{"compound": "In5Hf2(100) surface", "space_group": "No. 127", "system": "5.1 Å thick layer", "method": "MACE-MPA-0 (machine-learned potential)", "surface energy [J/m²]": 0.87}
{"compound": "CdI2-type titanium ditelluride", "method": "DFT-LDA", "density of states within about 0.4 eV of the Fermi level [states/eV per atom]": 0.567}
{"compound": "MgLaCu2Al", "space_group": "I-4m2", "system": "(100) surface, 6.2 Å film", "method": "TM", "calculated band gap [eV]": 0.00}
{"compound": "Ni14YLa3", "space_group": "No. 160", "method": "r2SCAN meta-GGA", "density [g/cm³]": 8.459, "mean distance to the nearest neighbour [Å]": 2.539, "lattice constant a [Å]": 4.985, "lattice constant c [Å]": 36.32, "mean distance from Y to its 16 nearest neighbours [Å]": 3.032, "mean distance from La to its 16 nearest neighbours [Å]": 3.054}